compound	symmetry	functional	remark	alloy formation enthalpy from the C2 parent compounds ScInN2 and ScGaN2 [meV per atom]
Sc3In2GaN6	C2	r2SCAN	doubtful: it includes the strain energy of another functional's geometry	13.67